Calculated properties

The (010) surface of CaLa2HfO6 (space group P21/c) (9.0 Å film) was studied in PBEsol, where its γ_surf equals 1.05 J m⁻². A (11-20)-oriented surface of AlBaSrZn (space group R3m) (film thickness 4.5 Å) was studied in r2SCAN+SOC (remark: doubtful: it includes the strain energy of another functional's geometry), where its γ_surf equals 0.57 J m⁻². A (11-20)-oriented surface of Ba2NiP (space group R3m) (film thickness 8.2 Å) was studied in r2SCAN (remark: doubtful: it includes the strain energy of another functional's geometry), where its γ_surf equals 0.47 J m⁻². A (001)-oriented surface of AgCaS3Y (space group P21/m) (film thickness 8.8 Å) was studied in LDA (remark: doubtful: it includes the strain energy of another functional's geometry), where its γ_surf equals 0.53 J m⁻². A (100)-oriented surface of B3W2 (space group Imm2) (film thickness 9.1 Å) was studied in N12 (remark: doubtful: it includes the strain energy of another functional's geometry), where its γ_surf equals 3.87 J m⁻². Within r2SCAN+SOC, a (100)-oriented surface of Ga2In3Sn2 (space group C2/m) (film thickness 5.1 Å) is found to have a γ_surf of 0.37 J m⁻². A (001)-oriented surface of AsAuBi (space group P213) (film thickness 6.6 Å) was studied in PBEsol+D3(BJ) (remark: doubtful: it includes the strain energy of another functional's geometry), where its γ_surf equals 1.09 J m⁻². The (10-11) surface of Ta6Ni7 (space group R-3m) (12.3 Å film) was studied in HSE06 (remark: doubtful: it includes the strain energy of another functional's geometry), where its γ_surf equals 2.89 J m⁻². A (110)-oriented surface of C4NbTa2Ti (space group P4/mmm) (film thickness 8.8 Å) was studied in PET-OMat-S (machine-learned potential), where its γ_surf equals 1.24 J m⁻². A (001)-oriented surface of Ag2SrTe2 (space group C2/c) (film thickness 13.5 Å) was studied in LDA (remark: doubtful: it includes the strain energy of another functional's geometry), where its γ_surf equals 0.28 J m⁻². A (101)-oriented surface of Fe2Ge2Th (space group I4/mmm) (film thickness 7.5 Å) was studied in HSE06 (remark: doubtful: it includes the strain energy of another functional's geometry), where its γ_surf equals 2.17 J m⁻². Within r2SCAN, the (10-10) surface of Zr6AlAs2 (space group P-62m) (19.0 Å film) is found to have a γ_surf of 1.72 J m⁻².